DFT results

Al(111) on TiSi2(111) (C54 structure) | r2SCAN+rVV10 | work of separation 1.74 J/m² | work of adhesion (at most twice the metal's surface energy) 1.74 J/m² | contact angle 46 degrees | spacing 1.82 Å
W(110)/TiC(001) (rock salt structure) interface | r2SCAN+rVV10 | work of separation 4.04 J/m² | work of adhesion (at most twice the metal's surface energy) 4.04 J/m² | contact angle 88 degrees | spacing 1.52 Å
Cmc21 Bi2SiO5(100) on F-43m CuCl(100) | r2SCAN+rVV10 | work of separation 0.87 J/m² | shortest distance across 1.94 Å | interface dipole -1.27 eV
tetragonal NbRu(101)/hexagonal MoTe<sub>2</sub>(0001) | r2SCAN+rVV10 (remark: this method failed a lab check: work of separation) | work of separation 1.35 J/m²
cubic PbSe(111)/rhombohedral YOF(0001) | r2SCAN+rVV10 | work of separation 0.20 J/m² | shortest distance across 2.85 Å | interface dipole 0.10 eV
cubic Yb(110)/hexagonal Hf<sub>5</sub>Si<sub>3</sub>(10-10) | r2SCAN+rVV10 | work of separation 2.27 J/m² | shortest distance across 2.82 Å | contact potential -1.71 eV
ferroelectric orthorhombic HfO<sub>2</sub>(110)/tetragonal CsN<sub>3</sub>(112) | r2SCAN+rVV10 | work of separation 0.89 J/m² | shortest distance across 2.28 Å | interface dipole 1.94 eV
cubic FeS<sub>2</sub>(100)/tetragonal Ca<sub>2</sub>ZnN<sub>2</sub>(001) | r2SCAN+rVV10 | work of separation 0.70 J/m² | shortest distance across 3.01 Å | interface dipole 2.31 eV
P-4m2 AlGaAs2(112) [zincblende (110)] on I4/m CsAgO(110) | r2SCAN+rVV10 | work of separation 0.30 J/m² | shortest distance across 3.01 Å | interface dipole 1.54 eV
trigonal BaMg<sub>2</sub>Sb<sub>2</sub>(0001)/ReO3-type ScF<sub>3</sub>(100) | r2SCAN+rVV10 | work of separation 0.73 J/m² | shortest distance across 1.88 Å | interface dipole -1.15 eV
orthorhombic V<sub>2</sub>MoO<sub>8</sub>(010)/monoclinic HfSe<sub>3</sub>(001) | r2SCAN+rVV10 | work of separation 0.30 J/m² | shortest distance across 3.19 Å | interface dipole 0.79 eV
P21/m MoTe2(001) on I4/mcm CoSn2(100) | r2SCAN+rVV10 | work of separation 0.50 J/m² | shortest distance across 2.92 Å | contact potential 0.36 eV